First-principles data

A hydrogen–scandium defect pair (H_i–Sc_Hf) in m-hafnium dioxide (net spin 1 μB at charge +1 and 0 μB at charge 0) was studied in DD-r²SCAN (remark: such values missed their lab check), where its accepting-mode phonon energy ħΩ for charge state +1, along the +1/0 configuration coordinate equals 26 meV, its relaxation energy in charge state 0, from the equilibrium geometry of charge state +1 equals 1.38 eV, its Huang–Rhys factor in charge state 0, starting from the geometry of charge state +1 equals 42, its accepting-mode phonon energy ħΩ for charge state 0, along the +1/0 configuration coordinate equals 29 meV and its luminescence band width at 0 K for capture of an electron by the defect with charge +1 equals 0.54 eV.